DFT results

Si(CH3)(OH) on Mo(110) by rev-vdW-DF2 => d_min(Si–Mo), adsorbate Si to surface Mo 2.45 Å, d_min(O–Mo), adsorbate O to surface Mo 2.28 Å, r(C–H) within the adsorbate 1.10 Å, r(C–Si) within the adsorbate 1.88 Å, r(Si–O) within the adsorbate 1.84 Å, r(O–H) within the adsorbate 0.98 Å
F in place of O at the 180° domain wall on (100) in tetragonal PbTiO3, with a and b clamped to SrTiO3, charge +1, defect at (0.5, 0.5, 0) of the non-polar parent's cell, one defect per 65 Å² of wall by PBEsol on r²SCAN+rVV10 geometries (remark: not checked against measurements; uncorrected for its images' field, which can attract the wall) => binding energy of the defect to the domain wall, positive for attraction 0.141 eV, absolute energy difference between the two domains 0.001 eV